{"compound": "Ba₂TlSbO₆", "space_group": "P4/mmm", "system": "P4/mmm-type order, 67% pairs of dissimilar atoms", "method": "PET-MAD-S 1.6 (machine-learned potential)", "mean atomic volume [A^3/atom]": 15.1}
{"compound": "SiPtGe", "space_group": "Pnma", "method": "PET-OMat-S (machine-learned potential)", "remark": "doubtful: it relaxed to a cell whose proportions differ from the given one's by over 8%", "formation energy per atom [eV/atom]": -0.30}
{"compound": "TiSnSSe₃", "space_group": "Cm", "method": "r2SCAN+rVV10", "crystal density [g/cm3]": 5.071, "mean nearest-neighbour distance [Å]": 2.537, "unit cell dimension a [Å]": 13.71, "lattice constant b [Å]": 3.634, "c-axis lattice parameter [Å]": 6.465, "conventional unit cell angle β [°]": 117.7}
{"compound": "Sr₂CaMgCu₄P₄", "space_group": "C2/m", "method": "PBEsol", "density of states N(E) averaged over approximately EF ± 0.4 eV [states/eV per atom]": 0.141}
{"compound": "Ba3Ga2O6", "space_group": "I4/mmm", "system": "at 10 GPa", "method": "SevenNet-l3i5+D3(BJ) (machine-learned potential)", "mean atomic volume [A^3/atom]": 14.5}
{"compound": "Ti₃PbO", "space_group": "Pm-3m", "system": "lattice fixed to that of Ti₃SnO", "method": "HSE06", "density of states N(E) averaged over approximately EF ± 0.2 eV [states/eV per atom]": 0.364, "DOS spin polarization near EF [%]": -9.74, "largest atomic spin magnetic moment [μ_B]": 0.925}
{"compound": "Co₂NiCu₂Al₅", "space_group": "Cm", "method": "HSE06", "density of states N(E) averaged over approximately EF ± 0.2 eV [states/eV per atom]": 0.320}
{"compound": "CuF₃", "space_group": "C2/m", "system": "+4.5% shear, axes [010] and [001]", "method": "SOGGA11-X", "net magnetization [Bohr magnetons per atom]": 0.50}
{"compound": "BaBe₂NiB₂O₆F₂", "space_group": "P-3", "method": "r2SCAN", "mean atomic volume [A^3/atom]": 9.9}
{"compound": "wurtzite CdSe", "space_group": "P63mc", "system": "+1.2% uniaxial strain along [1-100]", "method": "LDA", "calculated lowest direct bandgap [eV]": 0.289, "experiment": "unstrained CdSe (P63mc): band gap = 1.7 eV (bulk)"}
{"compound": "RbAlSe₂O₈", "space_group": "P-3m1", "system": "at 4 GPa", "method": "PBEsol+D3", "remark": "doubtful", "direction-averaged hole mass mh (harmonic mean) [m0]": 2.485}
{"compound": "C4H20B4Cl2N2O6", "space_group": "P-1", "system": "+0.8% uniaxial strain along [010]", "method": "DD-RSH-CAM", "calculated bandgap [eV]": 8.30}
{"compound": "HfNbSe₄", "space_group": "P-3m1", "method": "HSE06", "remark": "doubtful: it includes the strain energy of another functional's geometry", "formation energy per atom [eV/atom]": -1.18}
{"compound": "Pd₁₀CdGaAs₂", "space_group": "Pmmm", "system": "-1% (100) biaxial strain", "method": "r2SCAN", "longest Cd–X distance (X = first-shell neighbor) [Å]": 2.884, "strain perpendicular to the (100) plane [%]": 1.250}
{"compound": "La₂Pt₂Pd₄B", "space_group": "I4/mmm", "system": "+2% (001) biaxial strain", "method": "PET-MAD-S 1.6 (machine-learned potential)", "energy difference ΔE with respect to the unstrained lattice [meV/atom]": 7.099, "direction-averaged in-plane stress σip (positive for tension) [GPa]": 3.172}
{"compound": "C14H12O8S4", "space_group": "P-1", "method": "r2SCAN+D3(BJ)", "direction-averaged hole mass mh (harmonic mean) [m0]": 2.204}
{"compound": "Mg₄Zn₄Se₇Te", "space_group": "P3m1", "method": "PET-OMat-S (machine-learned potential)", "min. optical phonon freq. at Γ (imag. as negative) [cm⁻¹]": 20.55}
{"compound": "Fe2Pt5Zn", "space_group": "I4/mmm", "system": "spins alternating (110) planes", "method": "HSE12", "density of states N(E) averaged over approximately EF ± 0.4 eV [states/eV per atom]": 0.361, "largest atomic spin magnetic moment [μ_B]": 3.805}
{"compound": "Be4MgTe5", "space_group": "I-4m2", "system": "on the lattice of Be4CdTe5", "method": "PBEsol", "me* [m0]": 0.37}
{"compound": "Cu₄In₃Sn₃", "space_group": "P3m1", "method": "BEEF-vdW", "remark": "doubtful: it includes the strain energy of another functional's geometry", "formation energy per atom [eV/atom]": 0.06}
{"compound": "Sr₂ZnH₆", "space_group": "P-3m1", "method": "HSE06", "calculated bandgap [eV]": 2.08}
{"compound": "MoReGaC", "space_group": "P-3m1", "system": "lattice fixed to that of MoMnGaC", "method": "LDA", "density of states N(E) averaged over approximately EF ± 0.2 eV [states/eV per atom]": 0.741}
{"compound": "NaAuI₆", "space_group": "P-1", "method": "PBEsol", "mean atomic volume [A^3/atom]": 41.3}
{"compound": "Ga4SbAs3", "space_group": "Pm", "method": "SCAN", "remark": "doubtful: it includes the strain energy of another functional's geometry", "energy relative to the ordered P63mc structure [meV/atom]": 4.947}
{"compound": "Ca₂IrO₄", "space_group": "I4/mmm", "method": "OFR2", "formation energy per atom [eV/atom]": -1.99}
{"compound": "GaBNP", "space_group": "C2/m", "method": "HSE03", "calculated lowest direct bandgap [eV]": 2.549}
{"compound": "HgZnSeTe", "space_group": "R3m", "method": "Stillinger-Weber (force field)", "remark": "without LO-TO splitting", "maximum zone-center phonon frequency (no LO-TO splitting) [cm⁻¹]": 291}
{"compound": "Pb₅CdS₃Te₃", "space_group": "P3m1", "method": "HSE06", "calculated lowest direct bandgap [eV]": 0.725, "median of the energy distribution of optical transitions [eV]": 2.849}
{"compound": "PdNb₂Te₆", "system": "2D sheet", "method": "r2SCAN", "density of states N(E) averaged over approximately EF ± 0.2 eV [states/eV per atom]": 0.250}
{"compound": "MnZn", "space_group": "P4/mmm", "system": "lattice fixed to that of MnAl", "method": "HSE06", "net magnetization [Bohr magnetons per atom]": 2.03}
{"compound": "A15 V₃Si", "method": "rSCAN", "density of states N(E) averaged over approximately EF ± 0.2 eV [states/eV per atom]": 1.466}
{"compound": "MnFeGe", "space_group": "Pmmn", "system": "at 4 GPa", "method": "PBEsol", "density of states N(E) averaged over approximately EF ± 0.2 eV [states/eV per atom]": 0.606, "DOS spin polarization near EF [%]": -38.42, "largest atomic spin magnetic moment [μ_B]": 2.643}